Computed values

Compound	Symmetry	Method	Proportion of conduction band edge spin polarization along one axis, r2SCAN meta-GGA [%]	Overall proportion of CBM spin polarization along one axis from r2SCAN [%]	r2SCAN VBM valley splitting [meV]
AgMg2InTe4	I-42m	r2SCAN with spin-orbit coupling	50	50	0.000